DFT results

According to scalar-relativistic LDA, an isolated neutral Mg–S atom pair (vs. Ecm, classical scattering on the repulsive part of V(r), lowest state found) (remark: not checked against measurements) has a σm at 100 eV of 2.63 Å², a σm at 300 eV of 1.42 Å², a σm at 1000 eV of 0.659 Å² and a σm at 3000 eV of 0.262 Å². At the optB88-vdW//rev-vdW-DF2 level, the reaction Ti(CH3)Cl3* + SiH3* → Ti(CH3)Cl2* + SiH3Cl* on Si-terminated C49-TiSi2(021) (axes a < c < b) (remark: the same calculation in rev-vdW-DF2 missed its lab check; the barrier may be too low, as DFT didn't follow the whole path; DFT didn't follow the whole path) shows an activation barrier with respect to the separately adsorbed reactants of 1.27 eV. At the HSE06 on r2SCAN geometries level, an H atom (neighbours Zn at 1.68 Å (which has 3 O); nearest O at 2.55 and 2.87 Å) with the most spin in its sphere at interstitial H (charge 0; as H on metal; nearest metals Zn at 1.7 Å, Zn at 2.8 Å, Ga at 3.2 Å, Ga at 3.3 Å and Ga at 3.4 Å) in amorphous gallium zinc oxide with an atomic Ga:Zn ratio of 2:1 (remark: a learned potential made the glass; this form is never the stable one in HSE06) shows a s-orbital spin population in the atom's PAW sphere of 0.276 electrons. According to harmonic transition-state theory on optB88-vdW//rev-vdW-DF2, the splitting of adsorbed Ta(NH₂)Br₄ into adsorbed Ta(NH)Br₄ and one hydrogen adatom on the nitrogen-terminated (101̄1) plane of epsilon-phase TaN (remark: the same calculation in rev-vdW-DF2 missed its lab check on barriers; only an estimate, as no saddle converged; a reactant or product has no intact minimum) has a log10 kb (s⁻¹ per site, unit coverages) at 300 °C of -5.4. According to r2SCAN+rVV10//rev-vdW-DF2, *CHCHC(CHC)CHCH → *CHCHC(CHC)CHC + *H over Ni(111) (remark: not checked against measurements) has a reaction energy with each species adsorbed separately of 0.05 eV. According to ωB97X-D3(BJ), gaseous InCl(OEt)⁺ (singlet, cation of: chloro(ethoxo)indium) (remark: the ion is at best metastable) has an In–Cl distance of 2.200 Å, an In–O distance of 1.892 Å and an angle Cl-In-O of 173 degrees. According to HSE06, interstitial Cr in AlSb (space group F-43m) (with the pure elements as reservoirs) (remark: a lower state may be missing; a hybrid suits this metal reservoir poorly; not checked against measurements) has a defect formation energy E^f for a mid-gap Fermi level of 1.24 eV, a q minimizing the formation energy E_f(q) at EF = Eg/2 above the VBM of 1 e and a formation energy at the VBM for charge state +1 of 0.36 eV. At the r2SCAN ΔSCF on r2SCAN+rVV10 geometries level, a surface Al atom (bonded to 6 Ru and 3 Al, and to F of the adsorbate; level with the adsorbate-free surface's top heavy atom; one of 3 alike) beside reacted SF4 (split into FS (on Ru), F (on Al) and 2 × F (on Al and Ru)) on pristine RuAl (110) facet (surface coverage 1.00 nm⁻²) (remark: its lab check passed, but had no case like this; other products may be lower) shows an Al 2p3/2 CLS relative to the substrate component of 0.99 eV, an initial-state Al 2p3/2 chemical shift referenced to the substrate signal of 0.86 eV and a final-state contribution to the Al 2p3/2 core-level shift relative to the substrate peak of 0.13 eV. According to r2SCAN+rVV10, one H2 molecule in amorphous ZrO2 (at one cell's lowest site, centred 2.45 Å from the nearest atom of the undisturbed glass, closest contact H to O 2.38 Å) (remark: not checked against measurements; a learned potential made the glass; for the intact gas, which may also react with the glass) has an insertion energy (from the gas phase, negative when bound) of 0.08 eV and a zero-point energy correction to the solution energy of 0.14 eV. At the scalar-relativistic r2SCAN level, an isolated pair of neutral Ti and Fe atoms (lowest electronic state found, positive if the Fe end is positive) shows a dipole moment function μ(R) at R = 0.2 Å of 1.50 D, a dipole moment function μ(R) at R = 0.25 Å of -2.27 D, a dipole moment function μ(R) at R = 0.3 Å of -2.45 D, a dipole moment function μ(R) at R = 0.35 Å of -2.58 D, a dipole moment function μ(R) at R = 0.4 Å of 0.43 D and a dipole moment function μ(R) at R = 0.45 Å of 2.61 D. According to r2SCAN, the H interstitial complexed with an As-on-Si substitution in alpha-quartz SiO₂ (most stable geometry for each charge state) (remark: the pair may not be bound; not checked against measurements) has a trace of the relaxation volume tensor for q = -2, EF at the VBM of 29.0 Å3, a relaxation volume in charge state -2 with the Fermi level at the conduction band minimum of -0.9 Å3, a sensitivity of the defect formation energy to biaxial tensile strain in the (001) plane, charge state -2, electron chemical potential at the VBM of -105 meV/%, a lowest slope of formation energy vs. tensile strain among defect orientations, uniaxial stress along [100], charge -2, Fermi level at the valence band maximum of -85 meV/% and a max. dE_f/dε over orientations (uniaxial stress ∥ [100], tensile ε > 0, q = -2, EF = E_VBM) of -18 meV/%. According to CCSD(T)//ωB97X-D3(BJ), dissociative electron ionisation of an isolated ZrFCl₃ molecule giving neutral ZrCl₃, F⁺ and 2 outgoing electrons (remark: not checked against measurements) has a thermodynamic threshold (T = 0 K) of 23.85 eV. At the r2SCAN+rVV10 level, tetragonal HfO₂:Ce (P42/nmc, Ce at 6.25% of cations) (in-plane cell vectors of the polar phase's (111) plane scaled by +2% biaxial strain, own orientation of lowest energy, one special quasi-random Hf₃₀Ce₂O₆₄ cell) (remark: the tetragonal cell is distorted, and is tetragonal only on average) shows a mean qB(Ce) of 2.42 e, a mean qB(Hf) of 2.73 e and a mean qB(O) of -1.36 e. At the rev-vdW-DF2 level, beta-TiCl₃ (remark: has imaginary modes; open d shells are described poorly without a U) shows a maximum phonon frequency without LO-TO splitting of 380 cm-1, a zero-point energy of 0.034 eV per atom and a vibrational contribution to the molar entropy at 298 K, per mole of formula units of 134.5 J/(mol K). According to rev-vdW-DF2, CH₃CHNH adsorbed on the Rh(111) surface (remark: this method missed its lab check on binding energies) has a harmonic ΔG_ads at 200 °C, 10 Pa of -0.27 eV, a harmonic ΔG_ads at 300 °C, 10 Pa of 0.01 eV and a harmonic ΔG_ads at 400 °C, 10 Pa of 0.28 eV. At the r2SCAN+rVV10//rev-vdW-DF2 level, WOF₃ adsorbed on the W(110) surface (remark: the same calculation in rev-vdW-DF2 missed its lab check on binding energies) shows a harmonic ΔG_ads at 200 °C, 10 Pa of -3.52 eV, a harmonic ΔG_ads at 300 °C, 10 Pa of -3.21 eV and a harmonic ΔG_ads at 400 °C, 10 Pa of -2.91 eV.